GaAs (gallium monoarsenide), interstitial Pt atom, charge +1, spin 1/2, about C1 symmetry, nucleus: Pt with 3 As at 2.36 to 2.62 Å and 3 Ga at 2.43 to 2.73 Å, part of the defect, 2.36 Å from the atom with the most spin by hybrid DFT (HSE06) (remark: transition-metal guests' couplings missed their lab check; much of the isotropic part may be the PAW potential's error; the orbital term is left out, and may be large) → smallest-magnitude principal value of the ¹⁹⁵Pt hyperfine tensor -403 MHz, ¹⁹⁵Pt principal hyperfine coupling constant (second largest in magnitude) -431 MHz, principal component of A(¹⁹⁵Pt) with the largest absolute value -634 MHz, core-polarization contribution to the isotropic ¹⁹⁵Pt hyperfine coupling -363 MHz
Si (elemental silicon), defect pair of an interstitial Li atom and a substitutional Pt dopant, charge -1, spin 1, about Cs symmetry, nucleus: Pt with 4 Si at 2.32 to 2.35 Å and 1 Li at 2.45 Å, part of the defect and with the most spin by hybrid DFT (HSE06) (remark: transition-metal guests' couplings missed their lab check; the ground state is unsure; sensitive to the k-mesh; much of the isotropic part may be the PAW potential's error; rough, as it's sensitive to the k-mesh; the orbital term is left out, and may be large) → smallest-magnitude principal value of the ¹⁹⁵Pt hyperfine tensor 77.0 MHz, ¹⁹⁵Pt principal hyperfine coupling constant (second largest in magnitude) 78.0 MHz, principal component of A(¹⁹⁵Pt) with the largest absolute value -269 MHz, core-polarization contribution to the isotropic ¹⁹⁵Pt hyperfine coupling -175 MHz